DFT results

VNb2 (P-3m1) by DFT (r2SCAN) -> density of states N(E) averaged over approximately E_F ± 0.2 eV 1.540 states/eV per atom, Drude plasma energy ħω_p averaged over directions 6.524 eV, basal-plane Drude plasma energy ħω_p 6.386 eV, intraband plasma frequency ω_p (E ∥ c) 6.790 eV, ⟨ρλ⟩ (orientational average) 5.193 10⁻¹⁶ Ω m², ab-plane ρ × λ 5.323 10⁻¹⁶ Ω m²
V2Pt3Ir3 (P-6m2, no. 187) by hybrid DFT (HSE06) -> density of states N(E) averaged over approximately E_F ± 0.2 eV 0.630 states/eV per atom
Nb2S (P4/nmm, no. 129), uniaxial strain ε = +1% along [110] by rVV10 -> density of states N(E) averaged over approximately E_F ± 0.2 eV 0.691 states/eV per atom, elastic strain energy 1.212 meV per atom, uniaxial tensile stress (negative in compression) 2.233 GPa
FePb3SeTe3 (R3m, no. 160) by AM05 (remark: not the ground state) -> density of states N(E) averaged over approximately E_F ± 0.2 eV 0.709 states/eV per atom, electron spin polarization in an energy window around E_F -95.61 %, largest single-site spin moment (m_max) 3.260 μB